Calculated properties

PBEsol0 gives Al7InSb7As (Cm) (remark: doubtful: it includes the strain energy of another functional's geometry) a formation energy referenced to the Fmm2 phases of In₈Sb₇As and Al₈Sb₇As of 1.492 meV per atom.